First-principles data

* isolated Cs atom on defective free-standing ML 1T-ZrS2 (one V_S, upper S sublayer), initial adsorption site, atom arriving from below: r²SCAN+rVV10 (remark: this method missed its lab check) out-of-plane position relative to the sheet center plane -4.04 Å
* one fluorine atom on suspended monolayer 1H-WSe2 with a single top-side selenium vacancy, at the maximum of the minimum-energy path through the sheet: r²SCAN+rVV10 (remark: bonds of the sheet break open) out-of-plane height above the sheet mid-plane -1.32 Å, Bader charge on F -0.74 e, magnetic moment in the PAW sphere of F 0.06 Bohr magnetons, distance d(F–W) from the guest F to the sheet's closest W 2.02 Å, displacement of the most displaced sheet atom 1.10 Å, membrane deformation energy 3.63 eV
* lone O atom on monolayer h-BN (free-standing) with an SW (5-7-7-5) defect, binding site reached from the side opposite the upper one, the two sides of the relaxed defect differing: r²SCAN+rVV10 (remark: the atom heals the defect) out-of-plane height above the sheet mid-plane -1.30 Å, Bader charge on O -1.60 e, magnetic moment in the PAW sphere of O 0.00 Bohr magnetons, distance d(O–B) from the guest O to the sheet's closest B 1.37 Å, displacement of the most displaced sheet atom 0.69 Å, total magnetic moment μ_tot (spin contribution) 0.00 Bohr magnetons
* one Nb atom on free-standing monolayer 1H-MoTe2 with O in place of one Te of the upper face, where it lands from above: r²SCAN+rVV10 (remark: this method missed its lab check) out-of-plane position relative to the sheet center plane 2.50 Å